Calculated properties

Formula; Space group; System; Theory; Surface energy σ [J/m2]
intermetallic HfFeAl; Cmcm, no. 63; (101) surface; r2SCAN; 2.22
Pb2SeS; R-3m, no. 166; (10-17) surface; r2SCAN+rVV10; 0.46
WC-type ZrSe; -; (11-20) surface; r2SCAN; 1.54
Sc2TeSe2; C2/m, no. 12; (131) surface; r2SCAN; 0.41
intermetallic Zr2ReIn; Fm-3m, no. 225; (111) surface; r2SCAN; 1.70
intermetallic ThFe4Co; P-6m2, no. 187; (10-10) surface; r2SCAN; 1.90
intermetallic ErIrIn; P-62m, no. 189; (20-21) surface; r2SCAN; 1.32
lithium mercury tin selenide (Li2HgSnSe4); I-42m, no. 121; (101) surface; r2SCAN+rVV10; 0.46
Ti2Ta3W; P-1; (011) surface; r2SCAN; 2.60
manganese antimonide (Mn3Sb); P6_3/mmc, no. 194; (10-10) surface; r2SCAN; 0.73
niobium gallium silicide (Nb3GaSi); Cmmm, no. 65; (120) surface; r2SCAN; 2.48
tantalum nickel telluride (TaNi2Te2); Pnma, no. 62; (001) surface, spin polarisation off; r2SCAN+rVV10; 0.19
La3Co2Ga3; Cmcm; (010) surface; r2SCAN; 0.71
Hf2ZrGeO8; I-42m; (105) surface; r2SCAN+rVV10; 1.88
petedunnite (CaZnSi2O6); C2/c, no. 15; (110) surface; r2SCAN; 0.90
BaMg2P2; P-3m1; (20-21) surface; r2SCAN+rVV10; 0.80
potassium thallium scandium fluoride (KTl2ScF6); Fm-3m, no. 225; (100) surface; r2SCAN; 0.23
intermetallic MnCo; Pm-3m, no. 221; (110) surface; r2SCAN; 2.44
Ag2HgSnSe2S2; C2, no. 5; (100) surface; r2SCAN+rVV10; 0.35
Zr2CoCuSn2; P3m1; (01-12) surface; r2SCAN; 1.61
LiPbF5; C2/c; (110) surface; r2SCAN; 0.21
Fe8Co2Cu; C2/m; (401) surface; r2SCAN; 2.49
Rb2Pb(SeO3)2; R-3m; (01-18) surface; r2SCAN+rVV10; 0.29
Ni2O(SO4); I4_1/amd, no. 141; (001) surface; r2SCAN+U; 0.88